DFT results

F–Mn pair (neutral atoms, isolated), lowest-energy state found, with respect to the isolated atoms; scalar-relativistic Hartree-Fock (remark: not checked against measurements); interatomic potential energy U(r) at r = 1.5 Å -0.902 eV
I–W pair (neutral atoms, isolated), lowest-energy state found, with respect to the isolated atoms; scalar-relativistic Hartree-Fock (remark: not checked against measurements); interatomic potential energy U(r) at r = 0.9 Å 493.4 eV; interatomic potential energy U(r) at r = 1 Å 319.0 eV; interatomic potential energy U(r) at r = 1.1 Å 210.9 eV